Sc3Ag2Al (space group P-3m1)
functional: hybrid DFT (HSE06)
remark: doubtful: it includes the strain energy of another functional's geometry
formation energy per atom: -0.4 eV/atom

BaTa<sub>2</sub>O<sub>6</sub> (space group Pbam)
functional: optB88-vdW
remark: doubtful: it includes the strain energy of another functional's geometry
formation energy per atom: -3.3 eV/atom

ZrTiPtS<sub>6</sub> (space group P3m1)
functional: DFT (LDA)
remark: doubtful: it includes the strain energy of another functional's geometry
formation energy per atom: -1.2 eV/atom

W2N (space group Pnnm)
functional: OFR2
remark: doubtful: it includes the strain energy of another functional's geometry
formation energy per atom: -0.2 eV/atom
experiment: W2N (Fm-3m): formation enthalpy -71.9 kJ/mol, or -0.248 eV/atom

Au<sub>2</sub>ZnSiS<sub>4</sub> (space group I-4)
functional: hybrid DFT (HSE06)
formation energy per atom: -0.4 eV/atom

Mg<sub>2</sub>Pb<sub>2</sub>Se<sub>3</sub>Te (space group Cm)
functional: MS0
remark: doubtful: it includes the strain energy of another functional's geometry
formation energy per atom: -0.8 eV/atom

ZrCo3Si2 (space group P6/mmm)
functional: hybrid DFT (HSE06)
formation energy per atom: -0.4 eV/atom

HfNi<sub>2</sub>Ge (space group P6<sub>3</sub>/mmc)
functional: DFT (LDA)
formation energy per atom: -0.7 eV/atom

Mg<sub>3</sub>PtZn<sub>2</sub> (space group P4/mmm)
functional: MACE-MPA-0 (machine-learned potential)
formation energy per atom: -0.4 eV/atom

WCo<sub>3</sub>AlCu (space group I4/mmm)
functional: WC
remark: doubtful: it includes the strain energy of another functional's geometry
formation energy per atom: -0.1 eV/atom

Rb<sub>4</sub>CsH<sub>5</sub> (space group R-3m)
functional: DFT (LDA)
remark: doubtful: it includes the strain energy of another functional's geometry
formation energy per atom: -0.3 eV/atom

ScSb<sub>2</sub>Se<sub>3</sub>SBr (space group Cm)
functional: DFT-PBEsol
formation energy per atom: -0.8 eV/atom

LiCuHgPbTe<sub>4</sub> (space group I-4)
functional: optB86b-vdW
remark: doubtful: it includes the strain energy of another functional's geometry
formation energy per atom: -0.2 eV/atom

HfPtSi (space group P-62m)
functional: DFT-PBEsol
formation energy per atom: -1.1 eV/atom

RbTlHgS2 (space group P2/c)
functional: DFT-PBEsol
formation energy per atom: -0.5 eV/atom

Co<sub>10</sub>TiAl (space group Imm2)
functional: BLYP
remark: doubtful: it includes the strain energy of another functional's geometry
formation energy per atom: -0.1 eV/atom